First-principles data

formula  symmetry  system  theory  remark  mean electron mass [electron masses]
orthorhombic ordered Mg$_{0.5}$Hg$_{0.5}$S  Pna2$_{1}$  -  r2SCAN  -  0.22
CsLiSeO4  F-43m  -  r2SCAN  -  0.63
InSiTeS2  -  sheet  HSE06  -  0.52
CdZn3O4  I-42m  -  r²SCAN+D3(BJ)  -  0.13
monoclinic ordered ZrS$_{1.75}$Se$_{0.25}$  Cm  atomically thin sheet, 3 layers  rVV10  -  0.52
orthorhombic AlGaS$_{3}$  Cmc2$_{1}$  atomically thin sheet, 2 layers  HSE06+D3  -  0.33
monoclinic NbTa$_{3}$Sc$_{4}$O$_{16}$  C2  -  PBEsol  -  1.83
triclinic SrTeH$_{2}$F$_{4}$  P$\bar{1}$  -  PBEsol  doubtful  0.54
Ba₈Au₂P₂TeSeS₂  Pm, No. 6  -  PBEsol  doubtful: the gap is so narrow that the bands may be inverted  0.99
PbCdI4  C2/m  -  HSE06+D3  -  0.40
monoclinic ordered GeS$_{0.25}$Se$_{0.75}$  P2$_{1}$/m  atomically thin sheet, 2 layers  r²SCAN+rVV10  doubtful  0.34
tetragonal AgLaOSe  P4/nmm  -  PBEsol  -  0.24
rhombohedral Al$_{4}$InN$_{2}$P$_{3}$  R3m  -  HSE06  -  0.17
rhombohedral In$_{2}$S$_{2}$Se  R$\bar{3}$m  atomically thin sheet, 1 layer  HSEsol  -  0.23
rhombohedral Ag$_{3}$Rb$_{3}$As$_{2}$  R$\bar{3}$m  -  PBEsol  -  0.30
monoclinic Nb$_{2}$Na$_{2}$Se$_{3}$Te  Cm  -  r2SCAN  doubtful  0.54
IrAsTe  Pmn21  -  r2SCAN  doubtful: the gap is so narrow that the bands may be inverted  0.39
triclinic BiInRb$_{2}$BrCl$_{5}$  P1  -  HLE16  -  0.72
rhombohedral Al$_{2}$Ga$_{2}$NP$_{3}$  R3m  -  HISS  -  0.20
tetragonal In$_{2}$TeS$_{4}$  I4/m  -  r2SCAN  -  0.32
monoclinic V$_{2}$O$_{5}$  P2$_{1}$/c  atomically thin sheet, 2 layers  r²SCAN+D3(BJ)  -  1.02
tetragonal Cu$_{2}$BeCl$_{4}$  I$\bar{4}$2m  -  PBEsol+U  -  0.36
YHBrI  P-3m1  -  r²SCAN+rVV10  doubtful: differences from other cells or methods may come from unequal k-meshes, smearings or other settings  0.92
BaSrCu2O3  P-1  -  r2SCAN  -  0.85
Nb4Ir4Ga2BiSb  I-4  -  PBEsol  doubtful  0.24
monoclinic AsSeCl  C2/m  atomically thin sheet, 1 layer  r2SCAN  -  0.54
monoclinic CuI$_{2}$Cl  P2$_{1}$/m  -  r2SCAN  -  1.83
monoclinic ScSb$_{3}$Se$_{4}$S$_{2}$  Pm  -  LDA  doubtful  0.32
monoclinic PtPdOCl$_{2}$  C2/c  -  r2SCAN  doubtful  1.66
rhombohedral Al$_{2}$GaB$_{2}$As$_{5}$  R3m  -  PBEsol  doubtful: the gap is so narrow that the bands may be inverted  0.23
orthorhombic TlLi$_{2}$AsSe$_{2}$S$_{2}$  Fmm2  -  r2SCAN  -  1.59
monoclinic KCsI$_{2}$O$_{6}$  Pm  -  PBEsol  -  0.51